{"formula": "Hg3Se2S", "sg": "Cc", "case": "electrons", "xc": "r²SCAN with spin–orbit coupling", "remark": "The undoped crystal's own electrons and holes change the coefficient by 10 μV/K or more up to 10¹⁸ per cm³ at 300 K, up to 10¹⁹ at 600 K and up to 10¹⁹ at 900 K, and the second set's often at heavier doping and lower temperature too. Those values hang on the gap, and on giving electrons and holes the same relaxation time. r2SCAN can close a real gap. HSE06 gives these bands no gap", "thermopower S with 1e+18 carriers/cm³ at 600 K [uV/K]": -47, "thermopower S with 1e+19 carriers/cm³ at 600 K [uV/K]": -74, "thermopower S with 1e+20 carriers/cm³ at 600 K [uV/K]": -45}
{"formula": "ScCoC2", "sg": "P4/nmm", "case": "hole-type charge carriers", "xc": "r²SCAN with spin–orbit coupling", "remark": "The undoped crystal's own electrons and holes change the coefficient by 10 μV/K or more up to 10²⁰ per cm³ at 300 K, up to 10²¹ at 600 K and up to 10²¹ at 900 K, and the second set's often at heavier doping and lower temperature too. Those values, of which some even have their sign reversed, hang on the overlap, and on giving electrons and holes the same relaxation time. r2SCAN can close a real gap", "thermopower S with 1e+18 carriers/cm³ at 600 K [uV/K]": -13, "thermopower S with 1e+19 carriers/cm³ at 600 K [uV/K]": -13, "thermopower S with 1e+20 carriers/cm³ at 600 K [uV/K]": -12, "thermopower S with 1e+21 carriers/cm³ at 600 K [uV/K]": -3}
{"formula": "ScTaS4", "sg": "P2/m", "case": "hole-type charge carriers", "xc": "HSE06 with spin–orbit coupling", "thermopower S with 1e+18 carriers/cm³ at 600 K [uV/K]": 606, "thermopower S with 1e+19 carriers/cm³ at 600 K [uV/K]": 442, "thermopower S with 1e+20 carriers/cm³ at 600 K [uV/K]": 249, "thermopower S with 1e+21 carriers/cm³ at 600 K [uV/K]": 87}
{"formula": "LaSi3N5", "sg": "P212121", "case": "hole-type charge carriers", "xc": "HSE06 with spin–orbit coupling", "thermopower S with 1e+18 carriers/cm³ at 600 K [uV/K]": 734, "thermopower S with 1e+19 carriers/cm³ at 600 K [uV/K]": 536, "thermopower S with 1e+20 carriers/cm³ at 600 K [uV/K]": 340, "thermopower S with 1e+21 carriers/cm³ at 600 K [uV/K]": 157}
{"formula": "Sb2O5", "sg": "C2/c", "case": "hole-type charge carriers", "xc": "r²SCAN with spin–orbit coupling", "remark": "The undoped crystal's own electrons and holes change the coefficient by 10 μV/K or more up to 10¹⁸ per cm³ at 900 K, and the second set's often at heavier doping and lower temperature too. Those values hang on the gap, and on giving electrons and holes the same relaxation time. r2SCAN usually makes a gap too narrow. HSE06 gives these bands a gap of 2.34 eV", "thermopower S with 1e+18 carriers/cm³ at 600 K [uV/K]": 843, "thermopower S with 1e+19 carriers/cm³ at 600 K [uV/K]": 645, "thermopower S with 1e+20 carriers/cm³ at 600 K [uV/K]": 447, "thermopower S with 1e+21 carriers/cm³ at 600 K [uV/K]": 255}
{"formula": "kappa-Ga2O3", "sg": "Pna21", "case": "electrons", "xc": "r²SCAN with spin–orbit coupling", "thermopower S with 1e+18 carriers/cm³ at 600 K [uV/K]": -410, "thermopower S with 1e+19 carriers/cm³ at 600 K [uV/K]": -220, "thermopower S with 1e+20 carriers/cm³ at 600 K [uV/K]": -73}
{"formula": "CaTiO3", "sg": "Cmcm", "case": "electrons as charge carriers", "xc": "r²SCAN with spin–orbit coupling", "thermopower S with 1e+18 carriers/cm³ at 600 K [uV/K]": -697, "thermopower S with 1e+19 carriers/cm³ at 600 K [uV/K]": -500, "thermopower S with 1e+20 carriers/cm³ at 600 K [uV/K]": -306, "thermopower S with 1e+21 carriers/cm³ at 600 K [uV/K]": -138}
{"formula": "HfSnO4", "sg": "Cmmm", "case": "hole-type charge carriers", "xc": "r²SCAN with spin–orbit coupling", "thermopower S with 1e+18 carriers/cm³ at 600 K [uV/K]": 662, "thermopower S with 1e+19 carriers/cm³ at 600 K [uV/K]": 465, "thermopower S with 1e+20 carriers/cm³ at 600 K [uV/K]": 271, "thermopower S with 1e+21 carriers/cm³ at 600 K [uV/K]": 110}
{"formula": "MgCuAs", "sg": "P4/nmm", "case": "electrons as charge carriers", "xc": "r²SCAN with spin–orbit coupling", "remark": "The undoped crystal's own electrons and holes change the coefficient by 10 μV/K or more up to 10¹⁹ per cm³ at 300 K, up to 10²⁰ at 600 K and up to 10²⁰ at 900 K, and the second set's often at heavier doping and lower temperature too. Those values, of which some even have their sign reversed, hang on the gap, and on giving electrons and holes the same relaxation time. r2SCAN usually makes a gap too narrow. HSE06 gives these bands a gap of 0.16 eV", "thermopower S with 1e+18 carriers/cm³ at 600 K [uV/K]": 65, "thermopower S with 1e+19 carriers/cm³ at 600 K [uV/K]": 12, "thermopower S with 1e+20 carriers/cm³ at 600 K [uV/K]": -159, "thermopower S with 1e+21 carriers/cm³ at 600 K [uV/K]": -70}
{"formula": "AlSiS", "sg": "R-3m", "case": "hole-type charge carriers", "xc": "r²SCAN with spin–orbit coupling", "remark": "The undoped crystal's own electrons and holes change the coefficient by 10 μV/K or more up to 10¹⁸ per cm³ at 900 K, and the second set's often at heavier doping and lower temperature too. Those values hang on the gap, and on giving electrons and holes the same relaxation time. r2SCAN usually makes a gap too narrow. HSE06 gives these bands a gap of 1.47 eV", "thermopower S with 1e+18 carriers/cm³ at 600 K [uV/K]": 585, "thermopower S with 1e+19 carriers/cm³ at 600 K [uV/K]": 387, "thermopower S with 1e+20 carriers/cm³ at 600 K [uV/K]": 190, "thermopower S with 1e+21 carriers/cm³ at 600 K [uV/K]": 32}
{"formula": "MgS2O6F2", "sg": "P-3", "case": "hole-type charge carriers", "xc": "r²SCAN with spin–orbit coupling", "remark": "The holes are so heavy that they may hop rather than move in bands, which the calculation assumes", "thermopower S with 1e+18 carriers/cm³ at 600 K [uV/K]": 910, "thermopower S with 1e+19 carriers/cm³ at 600 K [uV/K]": 712, "thermopower S with 1e+20 carriers/cm³ at 600 K [uV/K]": 513, "thermopower S with 1e+21 carriers/cm³ at 600 K [uV/K]": 313}
{"formula": "TeOF2", "sg": "P21", "case": "electrons as charge carriers", "xc": "r²SCAN with spin–orbit coupling", "thermopower S with 1e+18 carriers/cm³ at 600 K [uV/K]": -692, "thermopower S with 1e+19 carriers/cm³ at 600 K [uV/K]": -494, "thermopower S with 1e+20 carriers/cm³ at 600 K [uV/K]": -298, "thermopower S with 1e+21 carriers/cm³ at 600 K [uV/K]": -123}
{"formula": "Zn2SnF6", "sg": "P-31m", "case": "holes", "xc": "HSE06 with spin–orbit coupling", "thermopower S with 1e+18 carriers/cm³ at 600 K [uV/K]": 662, "thermopower S with 1e+19 carriers/cm³ at 600 K [uV/K]": 464, "thermopower S with 1e+20 carriers/cm³ at 600 K [uV/K]": 271, "thermopower S with 1e+21 carriers/cm³ at 600 K [uV/K]": 113}
{"formula": "CaAgInF6", "sg": "P42nm", "case": "electrons", "xc": "r²SCAN with spin–orbit coupling", "thermopower S with 1e+18 carriers/cm³ at 600 K [uV/K]": -508, "thermopower S with 1e+19 carriers/cm³ at 600 K [uV/K]": -312, "thermopower S with 1e+20 carriers/cm³ at 600 K [uV/K]": -136}
{"formula": "Rb2CuVS4", "sg": "Fddd", "case": "electrons as charge carriers", "xc": "r²SCAN with spin–orbit coupling", "remark": "The undoped crystal's own electrons and holes change the coefficient by 10 μV/K or more up to 10¹⁸ per cm³ at 900 K, and the second set's often at heavier doping and lower temperature too. Those values hang on the gap, and on giving electrons and holes the same relaxation time. r2SCAN usually makes a gap too narrow. HSE06 gives these bands a gap of 2.32 eV", "thermopower S with 1e+18 carriers/cm³ at 600 K [uV/K]": -756, "thermopower S with 1e+19 carriers/cm³ at 600 K [uV/K]": -557, "thermopower S with 1e+20 carriers/cm³ at 600 K [uV/K]": -359, "thermopower S with 1e+21 carriers/cm³ at 600 K [uV/K]": -166}
{"formula": "Bi4Se5S", "sg": "C2/m", "case": "electrons as charge carriers", "xc": "HSE06 with spin–orbit coupling", "thermopower S with 1e+18 carriers/cm³ at 600 K [uV/K]": -99, "thermopower S with 1e+19 carriers/cm³ at 600 K [uV/K]": -117, "thermopower S with 1e+20 carriers/cm³ at 600 K [uV/K]": -121}
{"formula": "WMoSe4", "sg": "P-3m1", "case": "hole-type charge carriers", "xc": "HSE06 with spin–orbit coupling", "thermopower S with 1e+18 carriers/cm³ at 600 K [uV/K]": 584, "thermopower S with 1e+19 carriers/cm³ at 600 K [uV/K]": 386, "thermopower S with 1e+20 carriers/cm³ at 600 K [uV/K]": 190, "thermopower S with 1e+21 carriers/cm³ at 600 K [uV/K]": 60}
{"formula": "Ba2PtH6", "sg": "Cmce", "case": "hole-type charge carriers", "xc": "HSE06 with spin–orbit coupling", "thermopower S with 1e+18 carriers/cm³ at 600 K [uV/K]": 766, "thermopower S with 1e+19 carriers/cm³ at 600 K [uV/K]": 568, "thermopower S with 1e+20 carriers/cm³ at 600 K [uV/K]": 369, "thermopower S with 1e+21 carriers/cm³ at 600 K [uV/K]": 164}
{"formula": "Cd3ZnO4", "sg": "Pmn21", "case": "electrons as charge carriers", "xc": "HSE06 with spin–orbit coupling", "thermopower S with 1e+18 carriers/cm³ at 600 K [uV/K]": -368, "thermopower S with 1e+19 carriers/cm³ at 600 K [uV/K]": -183, "thermopower S with 1e+20 carriers/cm³ at 600 K [uV/K]": -60}
{"formula": "BiScO3", "sg": "R3c", "case": "hole-type charge carriers", "xc": "HSE06 with spin–orbit coupling", "thermopower S with 1e+18 carriers/cm³ at 600 K [uV/K]": 843, "thermopower S with 1e+19 carriers/cm³ at 600 K [uV/K]": 644, "thermopower S with 1e+20 carriers/cm³ at 600 K [uV/K]": 446, "thermopower S with 1e+21 carriers/cm³ at 600 K [uV/K]": 250}
{"formula": "half-Heusler ZrNiGe", "sg": "F-43m", "case": "hole-type charge carriers", "xc": "HSE06 with spin–orbit coupling", "thermopower S with 1e+18 carriers/cm³ at 600 K [uV/K]": 669, "thermopower S with 1e+19 carriers/cm³ at 600 K [uV/K]": 482, "thermopower S with 1e+20 carriers/cm³ at 600 K [uV/K]": 286, "thermopower S with 1e+21 carriers/cm³ at 600 K [uV/K]": 110}
{"formula": "InSbSe3", "sg": "Cmc21", "case": "hole-type charge carriers", "xc": "r²SCAN with spin–orbit coupling", "remark": "The undoped crystal's own electrons and holes change the coefficient by 10 μV/K or more up to 10¹⁸ per cm³ at 600 K and up to 10¹⁹ at 900 K, and the second set's often at heavier doping and lower temperature too. Those values, of which some even have their sign reversed, hang on the gap, and on giving electrons and holes the same relaxation time. r2SCAN usually makes a gap too narrow. HSE06 gives these bands a gap of 0.58 eV", "thermopower S with 1e+18 carriers/cm³ at 600 K [uV/K]": 278, "thermopower S with 1e+19 carriers/cm³ at 600 K [uV/K]": 380, "thermopower S with 1e+20 carriers/cm³ at 600 K [uV/K]": 214, "thermopower S with 1e+21 carriers/cm³ at 600 K [uV/K]": 79}
{"formula": "AgP3O8", "sg": "C2/m", "case": "electrons as charge carriers", "xc": "r²SCAN with spin–orbit coupling", "thermopower S with 1e+18 carriers/cm³ at 600 K [uV/K]": -509, "thermopower S with 1e+19 carriers/cm³ at 600 K [uV/K]": -313, "thermopower S with 1e+20 carriers/cm³ at 600 K [uV/K]": -136}
{"formula": "TlYS2", "sg": "R-3m", "case": "holes", "xc": "HSE06 with spin–orbit coupling", "thermopower S with 1e+18 carriers/cm³ at 600 K [uV/K]": 458, "thermopower S with 1e+19 carriers/cm³ at 600 K [uV/K]": 264, "thermopower S with 1e+20 carriers/cm³ at 600 K [uV/K]": 103}